formula, functional, remark, result
film of HoN (100) on MoSe2 (0001), r2SCAN+rVV10 with HSE06 band edges, 4f levels left out, VBM of HoN relative to MoSe2 0.842 eV; CBM of HoN relative to MoSe2 0.270 eV
film of cubic GaN (110) on BaBiO3 (111), r2SCAN+rVV10 with HSE06 band edges, -, VBM of GaN relative to BaBiO3 -0.0953 eV; CBM of GaN relative to BaBiO3 2.32 eV
film of Bi2Se3O10 (11-1) on CaSe (100), r2SCAN+rVV10 with HSE06 band edges, -, VBM of Bi2Se3O10 relative to CaSe -2.41 eV; CBM of Bi2Se3O10 relative to CaSe -0.568 eV
"film of ZnF2 (100) on LaP (100), lattice match 2", r2SCAN+rVV10 with HSE06 band edges, -, VBM of ZnF2 relative to LaP -4.78 eV; CBM of ZnF2 relative to LaP 1.30 eV
film of MgPdF6 (01-12) on trigonal SiO2 (10-10), r2SCAN+rVV10 with HSE06 band edges, -, VBM of MgPdF6 relative to SiO2 -0.968 eV
Pnma BaI2(001) on P63/mmc GaS(0001), r2SCAN+rVV10 with HSE06 band edges, -, VBM of BaI2 relative to GaS 0.385 eV; CBM of BaI2 relative to GaS 2.00 eV
film of SrGd2O4 (001) on Sr3GeO (100), r2SCAN+rVV10 with HSE06 band edges, 4f levels left out, VBM of SrGd2O4 relative to Sr3GeO -4.37 eV; CBM of SrGd2O4 relative to Sr3GeO 0.0627 eV
"film of orthorhombic BaTiO3 (010) on CuGaSe2 (101), lattice match 2", r2SCAN+rVV10 with HSE06 band edges, -, VBM of BaTiO3 relative to CuGaSe2 -2.65 eV; CBM of BaTiO3 relative to CuGaSe2 -0.496 eV